Computed values

beta-HfB2O5, temperature: 300
functional: Boltzmann equation in r²SCAN
average κ_L at 300 K (BTE, r2SCAN): 13.16 W/m·K
smallest eigenvalue of the κ_L tensor at 300 K (r2SCAN-BTE): 11.83 W/m·K
lattice thermal conductivity anisotropy ratio κ_max/κ_min at 300 K (BTE, r2SCAN): 1.33
r2SCAN Boltzmann-equation mean phonon linewidth relative to frequency at 300 K: 0.87 %
off-diagonal fraction κ_OD/κ_L at 300 K (BTE, r2SCAN): 3.53 %

LaPtTe in Pnma
functional: r2SCAN meta-GGA
V/N: 26.6 Å^3/atom

LiAlSe2 in No. 122
functional: r²SCAN+rVV10
K_0: 42 GPa

zinc-blende CuCl in No. 216
functional: r²SCAN with the gap of HSE06, with independent particles
extinction coefficient k of the film at 193 nm: 0.54
film n at 193 nm: 2.41

K2Nb2MoSi6N12 in P-62m
functional: HSE06 hybrid DFT
theoretical bandgap: 0.80 eV

BaGeO3 in No. 185
functional: HSE06 hybrid DFT
total magnetic moment per atom: 0.00 μ_B/atom

Zn2AsI in No. 59, (001) facet
functional: r²SCAN+rVV10
ionization potential (IP): 5.42 eV

La2W3O12 in No. 15
functional: HSE06 hybrid DFT
total magnetic moment per atom: 0.00 μ_B/atom